Computed values

A Zn atom (bonded to 4 O; 2.36 Å from the defect) at interstitial H (charge +1; as a hydroxyl; nearest metals Zn at 2.4 Å, In at 2.6 Å, Ga at 2.6 Å, In at 2.8 Å and In at 2.9 Å) in a-InGaZnO4 obtained at a quenching rate of 270 K ps⁻¹ was studied in r²SCAN (remark: such values missed their lab check; a learned potential made the glass), where its quadrupole coupling C_Q of ⁶⁷Zn equals -23.9 MHz and its field-gradient asymmetry η equals 0.82.